DFT results

Task: estimate the HISS result for a rhodium interstitial defect in m-HfO₂ (total magnetization (μB): 1 for q = 0, 0 for q = -1) (remark: one charge is never the lowest (negative U); a lower electronic state was found; one vibration describes it poorly; such barriers missed their lab check, and real ones can be far lower).
Answer: classical barrier for electron capture at charge state 0 (configuration-coordinate diagram) 0.05 eV and electron capture barrier from Marcus theory (initial charge state 0) 0.00 eV